DFT results

- Ti6CN5 [Cmmm], neutral titanium monovacancy (site 4 of 4), supercell size: 24 atoms, reference: pure elements: PBE defect formation energy 4.47 eV
- SnSi5C6 [P3m1], neutral carbon antisite on the silicon site (site 4 of 5), supercell size: 36 atoms, reference: pure elements: PBE defect formation energy 4.01 eV